First-principles data

| crystal | case | theory | remark | result |
|---|---|---|---|---|
| hydroxylated Al2O3(0001) of the α phase, with 15.3 bridging OH groups per nm² | reaction O-H* + PCl3 → O-PCl2* + HCl (first ligand exchange), in-plane supercell area of 1.37 nm² | r²SCAN+rVV10 | - | vibrational zero-point contribution to the energy barrier from the adsorbed state -0.05 eV; zero-point energy of the transition state relative to that of the isolated reactants -0.03 eV; ΔE_ZPE for reactant adsorption before reaction 0.02 eV; ΔZPE (separated reactants → separated products) -0.13 eV |
| α-cristobalite SiO2(101) with a single-silanol density of 4.9 nm⁻² | reaction Al-O-H* + AlMe3 → Al-O-AlMe2* + CH4 (next cycle's ligand exchange; following O-H* + AlMe3 → O-AlMe2* + CH4 and then O-AlMe2* + H2O → O-AlMe(OH)* + CH4 and then O-AlMe(OH)* + H2O → O-Al(OH)2* + CH4; the grafted Al is bonded to one O and one OH of the surface), in-plane supercell area of 1.63 nm² | r²SCAN+rVV10 | the reference surface relaxed to a lower form; the starting fragment isn't quite the equation's | vibrational zero-point contribution to the energy barrier from the adsorbed state -0.11 eV; zero-point energy of the transition state relative to that of the isolated reactants -0.04 eV; ΔE_ZPE for reactant adsorption before reaction 0.08 eV; ΔZPE (separated reactants → separated products) 0.02 eV |
| H-terminated Si(110) (one H per surface Si atom) | etch step (*Si)SiF3 + HCl(g) → *SiH + SiClF3(g) (HCl breaking the last Si-Si back bond; once the site has reacted with 2 HF), simulation cell of 1.25 nm² | r²SCAN+rVV10 | - | zero-point energy term ΔZPE in the reaction barrier from the adsorbed state -0.10 eV; ZPE(TS) − ZPE(separated reactants) -0.07 eV; ΔZPE_ads (before reaction) 0.03 eV |
| otherwise clean 2×1 surface of fully strained Si0.5Ge0.5(001) on Si, in-plane strain −2.0% | reaction GeCl3* → GeCl2* + Cl* (decomposition of an adsorbed fragment; the group's Cl moves to a surface Si atom that is two bonds from its site, and its Ge atom bonds to a surface Ge atom that is two bonds from its site) at the two atoms of one dimer (Si-GeCl3 and Si-Cl), A = 2.36 nm² per surface cell | r²SCAN+rVV10 | one random arrangement of the alloy; the reference surface relaxed to a lower form; the surface rearranged as it relaxed | zero-point energy difference between transition state and initial state -0.01 eV |